Calculated properties

When an extra Fe atom in organosilicate glass (SiCOH) with one methyl group to each Si (charge +1, mean over cells' lowest sites) is calculated with r2SCAN (remark: the glass is a bond-switching model), the Bader charge of Fe is 0.86 e and the total magnetisation is 3 μB.

When Fe migration by the vacancy mechanism in Ru2Al3 (I4/mmm) (on Al's site, paired with a vacancy of Al) is calculated with r2SCAN, the Bader charge of Fe in the lowest-energy configuration is 0.10 e, the Fe magnetic moment in the lowest-energy configuration is 3.03 μB, the relaxation volume in the lowest-energy state is -7.5 Å³, the minimum Fe-Ru distance in the ground state is 2.48 angstrom and the minimum Fe-Al distance in the ground state is 2.63 angstrom.